Simulation summary

Crystal, Space group, Case, Functional, Remark, Static dielectric constant, experiment
low quartz (SiO2), -, "+3% uniaxial strain along [0001], other dimensions held", DFT (PBE), -, 5, "unstrained SiO2 (quartz, P3121): static permittivity 4.5 (approximate)"
InGa3Al2P6, No. 156, -, DFT (PBEsol), doubtful, 12, -